Formula & Symmetry & Theory & E$_{form}$ [eV per atom] \\
\hline
HfPt2S2Se4 & C2/m & rVV10 & -0.7 \\